{"compound": "cobalt disilicide", "space_group": "Fm-3m, cubic", "system": "freestanding 1.24-nm-thick (100)-oriented thin film, 9 atomic layers, Si-terminated on both sides, ordered N adlayer of 7.1 atoms/nm² on the top surface, T = 300 K, transport along [001]", "method": "PBEsol on rescaled r2SCAN geometries", "remark": "not checked against measurements", "ballistic conductance per width (Fermi level shifted by -0.2 eV) [G₀/nm]": 10.5, "ballistic conductance per width (Fermi level shifted by -0.1 eV) [G₀/nm]": 9.83, "ballistic conductance per width (Fermi level shifted by +0.1 eV) [G₀/nm]": 9.48, "ballistic conductance per width (Fermi level shifted by +0.2 eV) [G₀/nm]": 9.25}
{"compound": "iridium", "space_group": "Fm-3m, cubic", "system": "freestanding 0.68-nm-thick (110)-oriented thin film, 5 layers of atoms, upper face decorated with ordered hydrogen adatoms (9.5 nm⁻²), J ∥ [001], T = 300 K", "method": "RPBE on rescaled r2SCAN geometries", "remark": "not checked against measurements; functionals differ widely on its moments", "ballistic conductance per width (Fermi level shifted by -0.2 eV) [G₀/nm]": 9.02, "ballistic conductance per width (Fermi level shifted by -0.1 eV) [G₀/nm]": 10.1, "ballistic conductance per width (Fermi level shifted by +0.1 eV) [G₀/nm]": 9.47, "ballistic conductance per width (Fermi level shifted by +0.2 eV) [G₀/nm]": 9.82}
{"compound": "ruthenium monosilicide", "space_group": "Pm-3m, cubic", "system": "freestanding 1.24-nm-thick (110)-oriented thin film, 6 monolayers, 300 K, transport along [1-10]", "method": "r²SCAN", "remark": "not checked against measurements", "ballistic conductance per width (Fermi level shifted by -0.2 eV) [G₀/nm]": 8.89, "ballistic conductance per width (Fermi level shifted by -0.1 eV) [G₀/nm]": 8.53, "ballistic conductance per width (Fermi level shifted by +0.1 eV) [G₀/nm]": 7.19, "ballistic conductance per width (Fermi level shifted by +0.2 eV) [G₀/nm]": 6.79}
{"compound": "platinum", "space_group": "Fm-3m, cubic", "system": "freestanding 4.98-nm-thick (111)-oriented thin film, 22 monolayers, 300 K, transport along [10-1]", "method": "RPBE on rescaled PBEsol geometries", "remark": "not checked against measurements", "ballistic conductance per width (Fermi level shifted by -0.2 eV) [G₀/nm]": 118, "ballistic conductance per width (Fermi level shifted by -0.1 eV) [G₀/nm]": 122, "ballistic conductance per width (Fermi level shifted by +0.1 eV) [G₀/nm]": 96.0, "ballistic conductance per width (Fermi level shifted by +0.2 eV) [G₀/nm]": 80.0}
{"compound": "TaAs", "space_group": "I41md", "system": "free-standing 1.12 nm thick (112) film, 10 atomic layers, unlike faces with the top one Ta-terminated, 300 K, current along [1-10]", "method": "PBEsol on rescaled r2SCAN geometries", "remark": "not checked against measurements; functionals differ widely on its moments", "ballistic conductance per width (Fermi level shifted by -0.2 eV) [G₀/nm]": 2.80, "ballistic conductance per width (Fermi level shifted by -0.1 eV) [G₀/nm]": 4.29, "ballistic conductance per width (Fermi level shifted by +0.1 eV) [G₀/nm]": 2.83, "ballistic conductance per width (Fermi level shifted by +0.2 eV) [G₀/nm]": 2.36}
{"compound": "molybdenum monophosphide", "space_group": "P-6m2, hexagonal", "system": "freestanding 1.75-nm-thick (0001)-oriented thin film, 11 atomic layers, Mo-terminated on both sides, ordered O adlayer of 5.5 atoms/nm² on the top surface, T = 300 K, transport along [1-100]", "method": "RPBE on rescaled r2SCAN geometries", "remark": "not checked against measurements", "ballistic conductance per width [G₀/nm]": 12.3, "ballistic conductance per cross-sectional area [×10¹⁵ S/m²]": 0.541, "ratio to the bulk's ballistic conductance per area": 0.906, "ratio to the bulk's conductivity (at the same constant relaxation time)": 0.590, "ratio to the clean film's ballistic conductance (along the same crystal direction)": 0.893}
{"compound": "nickel monosilicide", "space_group": "Pnma, orthorhombic", "system": "freestanding 1.17-nm-thick (010)-oriented thin film, 7 monolayers, 300 K, transport along [001]", "method": "PBEsol on rescaled r2SCAN geometries", "remark": "not checked against measurements", "ballistic conductance per width (Fermi level shifted by -0.2 eV) [G₀/nm]": 7.38, "ballistic conductance per width (Fermi level shifted by -0.1 eV) [G₀/nm]": 6.79, "ballistic conductance per width (Fermi level shifted by +0.1 eV) [G₀/nm]": 6.80, "ballistic conductance per width (Fermi level shifted by +0.2 eV) [G₀/nm]": 7.09}
{"compound": "Rh", "space_group": "Fm-3m", "system": "free-standing 0.76 nm thick (100) film, 4 atomic layers, with 6.9 Cl atoms/nm² adsorbed in an ordered layer on the top face, 300 K, current along [011]", "method": "RPBE on rescaled r2SCAN geometries", "remark": "not checked against measurements", "ballistic conductance per width [G₀/nm]": 13.7, "ballistic conductance per cross-sectional area [×10¹⁵ S/m²]": 1.38, "ratio to the bulk's ballistic conductance per area": 0.610, "ratio to the bulk's conductivity (at the same constant relaxation time)": 0.364}
{"compound": "ruthenium monoaluminide", "space_group": "Pm-3m, cubic", "system": "freestanding 1.04-nm-thick (100)-oriented thin film, 7-atomic-layer slab, Al termination on both surfaces, 300 K, current ∥ [011]", "method": "r²SCAN", "remark": "not checked against measurements", "ballistic conductance per width [G₀/nm]": 10.0, "ballistic conductance per cross-sectional area [×10¹⁵ S/m²]": 0.744, "ratio to the bulk's ballistic conductance per area": 0.546, "ratio to the bulk's conductivity (at the same constant relaxation time)": 0.603}
{"compound": "CuAl2", "space_group": "I4/mcm", "system": "free-standing 2.9 nm thick (100) film, 29 atomic layers, both faces Al-terminated and cut 1.09 Å above the next Al layer, 300 K, current along [001]", "method": "r²SCAN", "remark": "not checked against measurements", "ballistic conductance per width [G₀/nm]": 32.2, "ballistic conductance per cross-sectional area [×10¹⁵ S/m²]": 0.861, "ratio to the bulk's ballistic conductance per area": 0.772, "ratio to the bulk's conductivity (at the same constant relaxation time)": 0.629}
{"compound": "copper", "space_group": "Fm-3m, cubic", "system": "freestanding 0.72-nm-thick (100)-oriented thin film, 4 layers of atoms, upper face decorated with ordered hydrogen adatoms (7.8 nm⁻²), J ∥ [011], T = 300 K", "method": "RPBE on rescaled r2SCAN geometries", "remark": "not checked against measurements", "ballistic conductance per width (Fermi level shifted by -0.2 eV) [G₀/nm]": 6.59, "ballistic conductance per width (Fermi level shifted by -0.1 eV) [G₀/nm]": 5.54, "ballistic conductance per width (Fermi level shifted by +0.1 eV) [G₀/nm]": 5.93, "ballistic conductance per width (Fermi level shifted by +0.2 eV) [G₀/nm]": 5.85}
{"compound": "elemental tantalum", "space_group": "Im-3m, cubic", "system": "freestanding 1.87-nm-thick (110)-oriented thin film, 8 monolayers, 300 K, transport along [001]", "method": "PBEsol + non-self-consistent spin-orbit coupling on rescaled r2SCAN geometries", "remark": "not checked against measurements", "ballistic conductance per width (Fermi level shifted by -0.2 eV) [G₀/nm]": 42.5, "ballistic conductance per width (Fermi level shifted by -0.1 eV) [G₀/nm]": 41.6, "ballistic conductance per width (Fermi level shifted by +0.1 eV) [G₀/nm]": 38.4, "ballistic conductance per width (Fermi level shifted by +0.2 eV) [G₀/nm]": 36.2}
{"compound": "Pd2Si", "space_group": "P-62m", "system": "free-standing 0.19 nm thick (0001) film, 1 atomic layer, both faces Pd/Si-terminated and cut 1.75 Å above the next Pd/Si layer, 300 K, current along [11-20]", "method": "RPBE on rescaled r2SCAN geometries", "remark": "not checked against measurements", "ballistic conductance per width [G₀/nm]": 2.82, "ballistic conductance per cross-sectional area [×10¹⁵ S/m²]": 1.11, "ratio to the bulk's ballistic conductance per area": 3.09, "ratio to the bulk's conductivity (at the same constant relaxation time)": 3.29}
{"compound": "AlPt", "space_group": "P2_13, cubic", "system": "freestanding 1.72-nm-thick (110)-oriented thin film, 30 atomic layers thick, Al outermost and Al/Pt second on each side, 0.65 Å apart before relaxation, current in the [1-10] direction at 300 K", "method": "PBEsol + non-self-consistent spin-orbit coupling on rescaled r2SCAN geometries", "remark": "not checked against measurements", "ballistic conductance per width (Fermi level shifted by -0.2 eV) [G₀/nm]": 6.56, "ballistic conductance per width (Fermi level shifted by -0.1 eV) [G₀/nm]": 7.30, "ballistic conductance per width (Fermi level shifted by +0.1 eV) [G₀/nm]": 7.64, "ballistic conductance per width (Fermi level shifted by +0.2 eV) [G₀/nm]": 7.05}
{"compound": "scandium trialuminide", "space_group": "Pm-3m, cubic", "system": "freestanding 3.07-nm-thick (111)-oriented thin film, 13 layers of atoms, upper face decorated with ordered nitrogen adatoms (3.5 nm⁻²), J ∥ [10-1], T = 300 K", "method": "r²SCAN", "remark": "not checked against measurements", "ballistic conductance per width (Fermi level shifted by -0.2 eV) [G₀/nm]": 14.0, "ballistic conductance per width (Fermi level shifted by -0.1 eV) [G₀/nm]": 13.9, "ballistic conductance per width (Fermi level shifted by +0.1 eV) [G₀/nm]": 14.0, "ballistic conductance per width (Fermi level shifted by +0.2 eV) [G₀/nm]": 13.5}
{"compound": "molybdenum", "space_group": "Im-3m, cubic", "system": "freestanding 1.12-nm-thick (110)-oriented thin film, 5 layers of atoms, upper face decorated with ordered chlorine adatoms (7.1 nm⁻²), J ∥ [001], T = 300 K", "method": "PBEsol on rescaled r2SCAN geometries", "remark": "not checked against measurements; the adsorbed atoms are so close that they probably repel and overlap", "ballistic conductance per width (Fermi level shifted by -0.2 eV) [G₀/nm]": 15.4, "ballistic conductance per width (Fermi level shifted by -0.1 eV) [G₀/nm]": 14.2, "ballistic conductance per width (Fermi level shifted by +0.1 eV) [G₀/nm]": 14.8, "ballistic conductance per width (Fermi level shifted by +0.2 eV) [G₀/nm]": 16.2}
{"compound": "moly disilicide", "space_group": "I4/mmm, tetragonal", "system": "freestanding 1.81-nm-thick (110)-oriented thin film, 8 layers of atoms, upper face decorated with ordered oxygen adatoms (5.6 nm⁻²), J ∥ [1-10], T = 300 K", "method": "RPBE on rescaled r2SCAN geometries", "remark": "not checked against measurements", "ballistic conductance per width [G₀/nm]": 5.49, "ballistic conductance per cross-sectional area [×10¹⁵ S/m²]": 0.233, "ratio to the bulk's ballistic conductance per area": 2.01, "ratio to the bulk's conductivity (at the same constant relaxation time)": 1.09, "ratio to the clean film's ballistic conductance (along the same crystal direction)": 0.809}
{"compound": "WC", "space_group": "P-6m2", "system": "free-standing 1.85 nm thick (0001) film, 13 atomic layers, both faces W-terminated, 300 K, current along [11-20]", "method": "RPBE on rescaled r2SCAN geometries", "remark": "not checked against measurements", "ballistic conductance per width [G₀/nm]": 8.14, "ballistic conductance per cross-sectional area [×10¹⁵ S/m²]": 0.339, "ratio to the bulk's ballistic conductance per area": 1.23, "ratio to the bulk's conductivity (at the same constant relaxation time)": 1.26}
{"compound": "aluminium", "space_group": "Fm-3m, cubic", "system": "freestanding 0.8-nm-thick (100)-oriented thin film, 4 monolayers, 300 K, transport along [001]", "method": "PBEsol on rescaled r2SCAN geometries", "remark": "not checked against measurements", "ballistic conductance per width [G₀/nm]": 16.4, "ballistic conductance per cross-sectional area [×10¹⁵ S/m²]": 1.58, "ratio to the bulk's ballistic conductance per area": 1.02, "ratio to the bulk's conductivity (at the same constant relaxation time)": 0.970}
{"compound": "cobalt monosilicide", "space_group": "P2_13, cubic", "system": "freestanding 1.1-nm-thick (100)-oriented thin film, 20-atomic-layer slab, Co/Si termination on both sides, each cleaved 1.32 Å above the next Co/Si layer, in-plane current along the more conductive <100> direction at 300 K", "method": "PBEsol on rescaled r2SCAN geometries", "remark": "not checked against measurements; functionals differ widely on its moments", "ballistic conductance per width [G₀/nm]": 4.24, "ballistic conductance per cross-sectional area [×10¹⁵ S/m²]": 0.300, "ratio to the bulk's ballistic conductance per area": 3.96, "ratio to the bulk's conductivity (at the same constant relaxation time)": 3.32, "share of the ballistic conductance in the majority spin channel [%]": 48}
{"compound": "nickel disilicide", "space_group": "Fm-3m, cubic", "system": "freestanding 3.05-nm-thick (110)-oriented thin film, 16 monolayers, 300 K, transport along [001]", "method": "r²SCAN", "remark": "not checked against measurements", "ballistic conductance per width [G₀/nm]": 19.1, "ballistic conductance per cross-sectional area [×10¹⁵ S/m²]": 0.485, "ratio to the bulk's ballistic conductance per area": 0.929, "ratio to the bulk's conductivity (at the same constant relaxation time)": 0.784}
{"compound": "gold", "space_group": "Fm-3m, cubic", "system": "freestanding 2.38-nm-thick (111)-oriented thin film, 10 monolayers, 300 K, transport along [1-21]", "method": "PBEsol + non-self-consistent spin-orbit coupling on rescaled r2SCAN geometries", "remark": "not checked against measurements", "ballistic conductance per width [G₀/nm]": 26.0, "ballistic conductance per cross-sectional area [×10¹⁵ S/m²]": 0.854, "ratio to the bulk's ballistic conductance per area": 0.966, "ratio to the bulk's conductivity (at the same constant relaxation time)": 0.956}
{"compound": "tungsten silicide", "space_group": "I4/mmm, tetragonal", "system": "freestanding 1.78-nm-thick (101)-oriented thin film, 18-atomic-layer slab, both surfaces Si-terminated, unrelaxed spacing of 0.99 Å to the subsurface W layer, T = 300 K, transport along [010]", "method": "PBEsol on rescaled r2SCAN geometries", "remark": "not checked against measurements", "ballistic conductance per width [G₀/nm]": 9.07, "ballistic conductance per cross-sectional area [×10¹⁵ S/m²]": 0.394, "ratio to the bulk's ballistic conductance per area": 2.91, "ratio to the bulk's conductivity (at the same constant relaxation time)": 1.60}
{"compound": "nickel monoaluminide", "space_group": "Pm-3m, cubic", "system": "freestanding 1.07-nm-thick (111)-oriented thin film, 13 atomic layers, Al-terminated on both sides, ordered N adlayer of 7.1 atoms/nm² on the top surface, T = 300 K, transport along [10-1]", "method": "PBEsol on rescaled r2SCAN geometries", "remark": "not checked against measurements", "ballistic conductance per width (Fermi level shifted by -0.2 eV) [G₀/nm]": 7.91, "ballistic conductance per width (Fermi level shifted by -0.1 eV) [G₀/nm]": 7.73, "ballistic conductance per width (Fermi level shifted by +0.1 eV) [G₀/nm]": 7.27, "ballistic conductance per width (Fermi level shifted by +0.2 eV) [G₀/nm]": 7.05}